Calculated properties

Task: estimate the HISS result for oxygen interstitial defect in a-Ga-Zn-O, Ga/Zn = 1/5 (site where the 0 charge state forms a peroxide anion, each O coordinated to two Zn, at 1.99 and 2.02 Å for one O and 2.05 and 2.12 Å for the other) (remark: a learned potential made the glass; not checked against measurements, and a related check on crystals missed; a single hole may be bound too weakly; one site in one model).
Answer: correlation energy U -0.14 eV

Q: What does HSE06 (relaxed in HSE06) give for one N atom replacing one O atom in amorphous In-Ga-Zn oxide (In:Ga:Zn atomic ratio 5:1:6) (per-site values, averaged) (remark: a learned potential made the glass; not checked against measurements, and a related check on crystals missed)?
A: The correlation energy U is -0.04 eV.

Q: What does HISS give for amorphous indium gallium oxide (In:Ga = 1:2) with self-trapped holes forming a peroxide defect of charge +2 (within a few Å of an O site at EV, initial d(O–Ga) = 1.84, 1.88, 1.96 Å) (remark: a learned potential made the glass; not checked against measurements, and a related check on crystals missed; a single hole may be bound too weakly; one site in one model)?
A: The correlation energy U is -1.27 eV.

Task: estimate the HISS result for O interstitial in amorphous In-Ga-Zn-O (In:Ga:Zn = 2:1:2) (at a site where it rests at charge 0 as a peroxide ion, with O bonded to Zn at 2.10 Å, In at 2.20 Å, In at 2.21 Å, and O bonded to In at 2.28 Å, In at 2.41 Å, In at 2.51 Å) (remark: a learned potential made the glass; not checked against measurements, and a related check on crystals missed; a single hole may be bound too weakly; one site in one model).
Answer: correlation energy U -1.64 eV